Computed values

Formula & Symmetry & Case & Functional & Remark & Surface energy [J/m²] \\
\hline
In1 S1 Te1(111̄) surface & No. 14 & - & r2SCAN+rVV10 & - & 0.3 \\
Li1 S2 Sm1(101̄4) surface & No. 166 & - & r2SCAN & - & 0.5 \\
In2 Mg4 N1(103) surface & No. 141 & - & r2SCAN & - & 1.0 \\
Ta18WGe11 & C2 & (11-1) surface & r2SCAN & - & 1.9 \\
Au2 Bi4 Sr1(210) surface & No. 136 & - & r2SCAN+rVV10 & perhaps lowered by a distortion & 0.5 \\
C1 Ir1 V2(101̄0) surface & No. 194 & - & r2SCAN & - & 2.6 \\
Ag6 In1 Li12(011̄2) surface & No. 148 & - & r2SCAN & - & 0.7 \\
Ir2 Sb1 Sn1(100) surface & No. 26 & - & r2SCAN+rVV10 & - & 1.9 \\